| Compound | Symmetry | System | Method | Remark | Result |
|---|---|---|---|---|---|
| ZrO2(-111) (monoclinic, hydroxylated, bridging OH at 4.5 nm⁻²) | - | surface O atom (bonded to 2 Zr, and to Zr of the adsorbate; 0.3 Å below the adsorbate-free surface's top heavy atom) beside the adsorbed product of the step O-H* + (O)2Zr(NMe2)2* → (O)3Zr(NMe2)* + HNMe2 (earlier: Zr(NMe2)4 binds at O-H and loses NMe2 as HNMe2, then the grafted group loses NMe2 as HNMe2 to another O-H), coverage = 0.75/nm2 | r2SCAN+rVV10 | the product may have lower forms | smallest bonded O–Zr distance 2.15 angstrom; max. O-Zr bond distance 2.17 angstrom; d(O–Zr_ads) 2.09 angstrom |
| ordered AlSb0.5As0.5 | #115 | Ni_i center, atomically ordered alloy | r2SCAN+rVV10 with HSE06 band edges | a lower state may be missing; a charge may not be stable | upper limit of the stable charge-state range 2 e |
| Ta(CH3)2(NH)Cl* decomposition to Ta(CH3)(NH)Cl* and CH3* over the N-terminated (10-11) facet of epsilon-TaN | - | - | optB88-vdW//rev-vdW-DF2 | this method puts whole depositions too far uphill | surface reaction energy ΔE, each adsorbate in its own cell -0.61 eV |
| reaction chd* → cyclo[CH2CHCHCHCHCH]* + H* on Ru(0001) precovered with 1.3 hfac per nm² | - | 1.59 nm² cell, chd: 1,3-cyclohexadiene, hfac: hexafluoroacetylacetonate | RPBE//rev-vdW-DF2 | the clean surface's cell may differ in width | ΔΔE_TS (covered − clean, each vs. gas phase) -0.09 eV |
| bilayer of SnSSe (S-Sn-Se from the bottom) midway between AbC AbC and AbC BcA stacking | - | atomic planes listed from the bottom, A/B/C for anions and a/b/c for cations | rev-vdW-DF2 | not checked against measurements | change in electrostatic potential from the bottom vacuum to the top vacuum 572.1 mV |
| H-covered Ge(110) with one adatom bound to each topmost Ge | - | etch step (*Ge)(*GeH)2Ge• + Br2(g) → (*Ge)(*GeH)2GeBr + Br(g) (the dangling bond taking Br from Br2), cell area 1.36 nm² | rev-vdW-DF2//r2SCAN+rVV10 | not checked against measurements; without the halogen atom's spin-orbit coupling | pre-reaction adsorption energy (negative = favorable) -0.55 eV; E(separated products) − E(separated reactants) -0.87 eV; ΔE_rxn from isolated reactants to adsorbed products (before desorption) -1.79 eV |
| B interstitial in a-Ru72B28 | - | initially placed in the largest voids and relaxed, averaged over sites | r2SCAN meta-GGA | a learned potential made the glass | QB(B), relaxed site -0.06 e; Bader volume of B at its equilibrium site 6.6 Å3; m_B at the local minimum 0 μB; nearest-neighbour distance from B at its equilibrium position 1.99 angstrom |
| low quartz (SiO2) | - | F_i–Al_Si center, overall spin moment 1 μB when the defect charge is -1, 0 μB when it is -2 | DD-r2SCAN | it has rearranged away from the named sites; the pair isn't bound at some charges; such values missed their lab check | vertical luminescence energy for conduction-band electron capture, initial defect charge -1 3.17 eV; vertical defect-to-conduction-band transition energy, initial charge -2 7.14 eV; vertical emission energy for radiative capture of a hole by the defect in charge state -2 3.44 eV; vertical photoionization energy for hole emission from charge state -1 7.41 eV |
| W interstitial in a-Si3N4 | - | q = +4, EF = Eg/2 above the VBM, average of the lowest-energy sites of all cells | PBEsol on r2SCAN geometries | not checked against measurements; a learned potential made the glass; the guest binds to a flaw of the glass in some cells; the glass settled further in some cells | formation energy in the W-rich limit (bulk W reference) 6.24 eV; insertion energy relative to an isolated W atom -2.90 eV |
| amorphous ZrO2 on amorphous Al2O3 | - | Zr atom (bonded to 7 O at 2.06 to 2.28 Å; 3.3 Å from the defect's centre; 4.9 Å into the amorphous ZrO2 from the other interface) at interstitial H (charge +1; 5.1 Å into the amorphous ZrO2 from the interface) in a stack | HSE06 ΔSCF | atoms' shifts narrowly missed their lab check; one small model of the interface; includes a wider rearrangement of the stack | Zr 3d core-electron binding energy shift (ΔCEBE), zeroed at the interior average of the amorphous ZrO2 film without the defect -0.12 eV |
| indium gallium oxide (amorphous, 1 In per 2 Ga) | - | O atom (neighbours Ga at 1.90 Å (which has 5 O), In at 2.12 Å (5 O), In at 2.14 Å (5 O); 2.47 Å from the defect) at interstitial H (charge -1; as H on metal; nearest metals Ga at 1.6 Å, In at 2.1 Å, Ga at 2.8 Å, Ga at 2.8 Å and Ga at 2.8 Å) | r2SCAN meta-GGA | not checked against measurements; a learned potential made the glass; usually not the lowest form at this charge; without the cell's charged background, about 0.2 eV higher per unit of positive charge; with the core hole its sign may differ | O 1s BE shift (initial state only) vs. mean O BE of the defect-free film -0.44 eV; initial-state O 1s core-level binding energy shift relative to the same atom in the defect-free structure -0.41 eV |
| a bilayer of PtSSe (Se-Pt-S from the bottom) on H-MoTe2 in AbA CaB stacking | - | sites lettered from the bottom, anions in capitals, strained to a common lattice | optB86b-vdW | not checked against measurements | valence band edge Ev relative to the vacuum above the top surface -5.911 eV; E_CBM − E_vac (top side) -5.046 eV |
| 2H-AlN | - | substitutional vanadium on the aluminum site, charge -1, spin 3/2, about C1 symmetry, nucleus: Al with 4 N at 1.83 to 1.91 Å, 3.12 Å from the atom with the most spin | r2SCAN on HSE06 geometries | - | ²⁷Al nuclear quadrupole coupling constant (NQCC) -4.70 MHz; atomic spin population (Voronoi partitioning) 0.015 electrons |
| additional F atom in a-Ti42C17N41 | - | average over structural realizations | r2SCAN meta-GGA | not checked against measurements; a cell of the glass isn't fully settled; the settled glass's own saddles weren't calculated, which makes the barrier unsure; a learned potential made the glass | ZPE correction to the permeation activation energy, relative to gaseous F2 0.02 eV |
| GaN(0001) surface with 3/4 of the topmost Ga atoms terminated by OH and the remaining 1/4 by H2O | - | C atom (in C2H6Al; bonded to 3 H and Al; one of 2 alike) of the adsorbed product of the step O-H* + AlMe3 → O-AlMe2* + CH4, coverage = 0.95/nm2 | PBEsol ΔSCF on r2SCAN+rVV10 geometries | its lab check passed, but had no case like this; the slab has an unscreened polarization field; the surface is metastable, as it has a lower form; the slab's own field lowers the top's lines by roughly 0.2 eV against the substrate's; the product may have lower forms | C 1s binding energy (referenced to the vacuum level of the adsorbate-free surface, calibrated to one measured line) 287.98 eV |
| monoclinic Ga2O3 | - | Be_Ga center, Ga site, CN = 4 (O), d_avg = 1.84 Å, M = 2 μB (q = +1), 1 μB (q = 0) | r2SCAN + one-dimensional multiphonon theory with HSE06 coupling | the same atoms are lower as another defect; one charge would lose its carrier to a band; the host also self-traps holes; from an extrapolated curve; such values missed their lab check badly, and real capture can be far faster | direct multiphonon hole capture cross-section at 300 K, charge state 0 3.1e-19 cm² |